the second transition state in the aqueous cleavage of the Ti-O bond of Ti(OH)3-OTi(OH)3 (a cluster model of TiO2) by HF, 6 further explicit waters, etchant at 1 mol/L, a path on which the metal first binds the new group; at this point: Ti-O breaks
functional: ωB97M-V/SMD//B3LYP-D4
Ti–O(leaving group) Wiberg bond index: 0.04
net atomic charge of the titanium centre from intrinsic atomic orbitals: 1.43 e
net atomic charge of the leaving O from IAO population analysis: -0.69 e

third transition state in the aqueous cleavage of the Ti-O bond of Ti(OH)3-OSi(OH)3 (a cluster model of a silicate of Ti) by HCl, 3 further explicit waters, etchant at 1 mol/L, its parts already together, a path on which the metal first binds the new group; at this point: Ti-O breaks
functional: ωB97M-V/SMD//B3LYP-D4
remark: the vibrations don't confirm a saddle
Ti–O(leaving group) Wiberg bond index: 0.09